Crystal & Space group & Theory & Remark & Magnetic moment [μB per atom] \\
\hline
Sc$_{2}$HCl$_{2}$ & P$\bar{3}$m1 & r2SCAN meta-GGA & the magnetic order is undecided & 0.11 \\
V$_{2}$O$_{3}$(SeO$_{4}$)$_{2}$ & C2/c & r2SCAN+rVV10 & - & 0.00 \\
Sr$_{3}$Al$_{2}$Si$_{2}$ & Immm & DFT (PBEsol) & - & 0.00 \\
Cs$_{2}$V$_{5}$O$_{13}$ & I4mm & r2SCAN+U & - & 0.00 \\